Formula	Case	Functional	Remark	Cl projectile depth at deepest penetration (from the topmost host atom, positive downward) [Å]	Distance of closest approach between the projectile and any C atom [Å]	Maximum C recoil energy in the slab [eV]
single free layer of graphene	one impact of a neutral 5 eV Cl atom, incident along the normal, aimed at a point 0.1 Å from the highest C atom, on a line that passes 0.10 Å from C at the top and 1.36 Å from C at the top, slab at 0 K	r²SCAN molecular dynamics	one trajectory, not a mean	-1.48	1.48	1.90